Calculated properties

1. neutral complex [Cu(NH2OH)(OH)] in water, linear, singlet, ligand bound by 1 amine N, protonated at O on N; ligand, in any protonation state: hydroxylamine: B3LYP-D4/C-PCM with no outer waters internuclear distance between the most positively charged H and the O bonded to it 0.971 Å, ZPVE 143.5 kJ mol⁻¹, coordination number of copper 2
2. aqueous [Zr(C2H4NO2)(OH)3(H2O)], distorted octahedral, singlet, ligand bound by 1 amine N and 1 carboxyl O; ligand, in any protonation state: glycinate: B3LYP-D4/C-PCM with no outer waters internuclear distance between the most positively charged H and the O bonded to it 0.971 Å, ZPVE 339.9 kJ mol⁻¹, coordination number of zirconium 6